{"compound": "B2 Fe1 Mn2", "space_group": "P4/mbm, no. 127", "method": "PBEsol", "density of electronic states g(E) within roughly 0.2 eV on either side of the Fermi level [states/eV per atom]": 0.800, "spin polarization P close to the Fermi level [%]": 18.97, "isotropic shear modulus μ (Hill approximation) [GPa]": 172.5, "Hill-averaged Young's modulus [GPa]": 426.9, "second-order elastic constant C11 [GPa]": 487.2, "second-order elastic constant C12 [GPa]": 137.3}